Formula, Case, Functional, Remark, Newly formed Ru-N bond length in the product [angstrom]
amorphous Si3N4 with 4.3 NH2 and 4.3 NH per nm², "reaction N-H* + Ru(EtCp)(dmpd) → N-Ru(dmpd)* + EtCpH (Ru(EtCp)(dmpd) = (2,4-dimethylpentadienyl)(ethylcyclopentadienyl)ruthenium), 1.16 nm² cell", r²SCAN+rVV10, its edge-sharing tetrahedra may be unusually reactive; one patch of a glass that a learned potential made; the slab has a lower form, 1.92